formula	symmetry	case	method	ΔE_sub [eV]
La2CuO4	Cmce, orthorhombic	Ba_{La}, site fraction 1/8	PBEsol	2.26
Ge2As2Te5	P-3m1, trigonal	Nb_{As}, site fraction 1/8	r²SCAN+rVV10	-0.78